NbO (niobium oxide) (space group Pm-3m), (1 0 0) surface plane, slab: large | RPBE | ΔE_F (RPBE): -2.134 eV